First-principles data

We ran r²SCAN on Sc incorporated on the Zr sublattice (site 1 of 2) in a sheet of SnZr4Se10 (with 25% scandium) and found that its electron work function is 6.41 eV. When a neutral W vacancy (next to 4 S and 2 Te) in a sheet of NbW2S5Te (27-atom cell) is calculated with r²SCAN (remark: doubtful), the electron work function is 5.26 eV. When a (110) film of Sc2ZrZn (about 9 Å thick (on the ordered crystal's own axes), with Al for the outermost Sc) is calculated with PBEsol, the electron work function is 3.76 eV. We ran LDA on the (100) surface plane of tetragonal USbTe in P4/nmm, tetragonal (10.6 Å slab) and found that its electron work function is 4.09 eV. We ran HSE06 on the (10-10) surface plane of D019 Ir3W (19.0 Å slab) and found that its electron work function is 5.12 eV. We ran HSE06 on the (11-20) surface of Ta10Ge7 in P-31m (7.7 Å film) and found that its electron work function is 4.13 eV. When the (11-20) surface plane of rhombohedral PtMg2Sr in R3m, rhombohedral (13.8 Å slab) is calculated with optB88-vdW, the electron work function is 3.20 eV. When a film, in (0001) orientation, of Pb3Ba (approx. thickness 14 Å, Sn instead of the outermost Pb) is calculated with HISS, the electron work function is 3.36 eV. When the (101) surface plane of tetragonal AuIrSr4 in P4/mmm, tetragonal (16.9 Å slab) is calculated with r2SCAN+SOC, the electron work function is 2.56 eV. When the (110) surface plane of tetragonal Al3AuRu2 in P4/mmm, tetragonal (6.5 Å slab) is calculated with r2SCAN+SOC, the electron work function is 4.82 eV. We ran BEEF-vdW on the (100) surface plane of tetragonal Zn4Mg5 in I4/mmm, tetragonal (4.4 Å slab) and found that its electron work function is 3.84 eV. When the (100) surface plane of orthorhombic WMnAl2O8 in Cmmm, orthorhombic (9.3 Å slab) is calculated with AM05, the electron work function is 7.18 eV.